First-principles data

[transition-state theory with Eckart tunneling on r²SCAN-D4//ωB97X-D3(BJ)] the gas-phase addition MoO2Br2 + CH4 → Mo(CH3O)(OH)Br2 (remark: not checked against measurements; needs a change of spin, so may be far slower; may be far slower at low pressure; a path in another spin may be far faster): log10 of the high-pressure-limit rate constant (cm³ molecule⁻¹ s⁻¹) for the singlet pathway at 100 °C = -58.0, log10 of the high-pressure-limit rate constant (cm³ molecule⁻¹ s⁻¹) for the singlet pathway at 200 °C = -48.5, log10 of the high-pressure-limit rate constant (cm³ molecule⁻¹ s⁻¹) for the singlet pathway at 300 °C = -42.3, log10 of the high-pressure-limit rate constant (cm³ molecule⁻¹ s⁻¹) for the singlet pathway at 400 °C = -37.9
[ωB97M-V without VV10//ωB97X-D3(BJ)] gaseous WOCl4(NCMe), name: (acetonitrile)tetrachlorooxotungsten: permanent dipole moment = 7.80 D